DFT results

O hopping along Si⁰-Si²⁺-O at a Si(001)/SiO2 interface, model A (entry 30: Si-Si 2.39 Å, Si-O-Si 141°) was studied in r2SCAN (VASP, relaxed, arrangements: 3, test path: True), where its energy change ΔE of the diffusion jump equals 5.36 eV and its migration energy barrier equals 5.50 eV.
Within DFT (r2SCAN), interstitial B in the amorphous film of an a-Co0.50Si0.50/Si contact (site 1, 1 Co and 3 Si neighbors, sample 1) is found to have an added volume ΔV from the dopant of 3.81 Å3, a remaining energy difference once the dopant is removed of 0.0011 eV and an unsigned residual change in volume following dopant removal of 0.38 Å3.
Within kinetic Monte Carlo on r2SCAN (VASP), oxygen on Zr(0001), after 30 L of O2 at 300 K is found to have an O adatom coverage of 0.50 ML.
Within PET-MAD (a learned potential), the germanium jump along the O–Mg–O linkage, where magnesium replaces Si⁴⁺, around site 8 in model A of the Si(111)–SiO2 interface (Si–O–Si bond angles 131° and 117°) is found to have a formation energy with respect to the atom in crystalline silicon of -0.43 eV and a migration energy barrier of 0.471 eV.
Within LDA (CP2K, on a learned potential's structure), a (10-13) grain boundary in Ru with O in hole 1 and O for its roomy atom and its tight atom taken out is found to have a grain boundary specific resistivity of 1.312 fΩ m².
Within PET-MAD (a learned potential), the second configuration of the Cu Σ17(530) GB is found to have a GB energy of 1.28 J m⁻² and an excess free volume of 0.368 Å.
oxygen on a monolayer of Os on Ir on Os(0001) at +4% strain was studied in HSE06 (our DFT code), where its oxygen adsorption energy (θ = 1/4 ML) equals -3.11 eV, its adsorption energy E_ads of the O added between 1/4 and 1/2 ML equals -2.35 eV and its change in work function at a coverage of 1/4 monolayer equals -0.08 eV.
Within HSE06 + spin-orbit coupling, As substituting for Si on the film side of the interface between Si and amorphous Ti0.62Si0.38 (sample 1, site 9, coordinated by 7 Ti and 1 Si) is found to have a segregation energy ΔE_seg vs. bulk of -1.11 eV and an electron barrier height shift of -0.0784 eV.
Within r2SCAN (VASP, on a learned potential's structure, mesh ang: 32), a Σ5(210) GB in Cu with interstitial C at site 1 is found to have a per-defect segregation energy of -0.808 eV and a GB energy of 0.11 J m⁻².
Sb-doped a-Pt0.50Si0.50/Si contact sample 1 (dopant on Si site 4, layer 1, coordination: 1 Pt + 3 Si) was studied in a tunnelling model on r2SCAN (VASP, relaxed), where its log10(contact resistivity in ohm-cm²) equals -9.11.
Within a tunnelling model on HSE06 + spin-orbit coupling, substitutional P on Ge site 3 of plane 4, with 1 Ge and 3 Si nearest neighbors, in sample 6 of an amorphous Ti0.50(Si,Ge)0.50 contact to Si0.5Ge0.5 is found to have a log10(contact resistivity in ohm-cm²) of -9.35.
Within PET-MAD (a learned potential), As hopping along Si⁰-Si²⁺-O at a rough Si(001)/SiO2 interface (entry 4: Si-Si 2.37 Å, Si-O-Si 128°) at -1.2% strain is found to have a formation energy with respect to the atom in crystalline silicon of 3.35 eV and an energy change ΔE of the diffusion jump of -0.0436 eV.
H3C–SiH3 bond insertion by GeH2 was studied in OrbMol (a learned potential, on PBE0 structures), where its ΔE‡ for insertion equals 65.04 kJ mol⁻¹, its energy change of the reaction equals -149.70 kJ mol⁻¹ and its S–T splitting of the inserting fragment equals 78.11 kJ mol⁻¹.
Si hopping along Si³⁺-O-C(for Si⁴⁺) at a Si(110)/SiO2 interface, model A (across 12: Si-O-Si 141°) was studied in PET-MAD (a learned potential), where its energy change ΔE of the diffusion jump equals -2.03 eV and its migration energy barrier equals 0.567 eV.
Within the mean of r2SCAN and BEEF-vdW, O/Re/Re/V(110) at +5.5% strain is found to have an oxygen adsorption energy (θ = 1/4 ML) of -3.72 eV, an adsorption energy E_ads of the O added between 1/4 and 1/2 ML of -3.43 eV and an energy to exchange the top two layers with adsorbed oxygen of 0.00 eV per atom.
oxygen on a monolayer of Pb on Pb on Y(0001) at +3% strain was studied in the mean of r2SCAN and BEEF-vdW (remark: the structure didn't stay intact), where its oxygen adsorption energy (θ = 1/4 ML) equals -1.58 eV, its adsorption energy E_ads of the O added between 1/4 and 1/2 ML equals -1.58 eV, its differential O adsorption energy from 1/2 to 1 ML equals -1.22 eV, its change in work function at a coverage of 1/4 monolayer equals 0.29 eV and its energy to exchange the top two layers with adsorbed oxygen equals 0.00 eV per atom.